First-principles data

Nb3Ge(111) on YOF(0001) | r²SCAN+rVV10 | shortest interatomic distance across the interface 2.21 Å | interface dipole potential 0.81 eV
Ir(001)/CoSi(001) | r²SCAN+rVV10 (remark: this method failed its lab check) | separation work 4.77 J m⁻² | interfacial work of adhesion (bounded above by 2γ of the metal) 4.77 J m⁻² | Young's contact angle 70 °
Ag0.5K0.5TaO3/KNb0.5Ta0.5O3 heterojunction (substrate: SrTiO3(001)) | a dielectric-dependent hybrid+SOC | valence band offset of the first layer with respect to the second layer 0.356 eV | theoretical band gap of the first layer 3.496 eV | theoretical band gap of the second layer 3.378 eV
1L-WSSe (Se side down)/NiSi2(110) interface | r²SCAN+rVV10 | Wad (unrelaxed) 0.353 J m⁻² | monolayer–substrate separation 3.42 Å | contact work function 5.031 eV | shift of the vacuum level caused by the 2D overlayer 0.452 eV
a-AlO0.33N0.78/1L-WS2 | dielectric-dependent PBE0 (remark: a learned potential made the glass; this method failed its lab check) | theoretical gate dielectric bandgap 4.364 eV
Pd3B(010) on LaInO3(110) | r²SCAN+rVV10 | shortest interatomic distance across the interface 2.12 Å | interface dipole potential 1.12 eV
MgCu2 contact on CdZnTe2(001) | r²SCAN with HSE06 band edges (remark: this method failed its lab check) | electron Schottky barrier 0.64 eV | hole Schottky barrier 0.84 eV
WSi2 contact on Cd2SeTe(110) | r2SCAN | specific interfacial energy 1.93 J m⁻²
Zr3Au contact on InAlP2(001) | r²SCAN with HSE06 band edges (remark: this method failed its lab check) | electron Schottky barrier 1.08 eV | hole Schottky barrier 1.15 eV
La4Ti3O12(01-12) on MgF2(101) | r²SCAN+rVV10 | ideal work of separation (W_sep) 1.39 J m⁻² | shortest interatomic distance across the interface 1.97 Å | interface dipole potential -3.01 eV
CdPSe3/In2Se3-oct bilayer | r²SCAN+rVV10 with HSE06 band edges (remark: this method failed a lab check: barrier for holes) | valence band offset of the bottom layer with respect to the top layer -0.627 eV
ZrIr3 contact on AlGaN2(0001) | r2SCAN | specific interfacial energy 1.53 J m⁻²
I4/mmm ZrH2(112) on I-42m Zr3GeO8(001) | r²SCAN+rVV10 (remark: this method failed a lab check: work of separation) | ideal work of separation (W_sep) 2.13 J m⁻²
Cr(110)/BaWO4(101) | r²SCAN+rVV10 with HSE06 band edges | electron Schottky barrier 1.02 eV
Pd(110)/YF3(010) interface | r²SCAN+rVV10 with HSE06 band edges (remark: this method failed a lab check: a barrier's change between two metals on one substrate) | electron Schottky barrier 4.06 eV | hole Schottky barrier 6.26 eV
TiSe(10-10) on MoSe2(0001) | r²SCAN+rVV10 (remark: this method failed a lab check: work of separation) | ideal work of separation (W_sep) 0.28 J m⁻²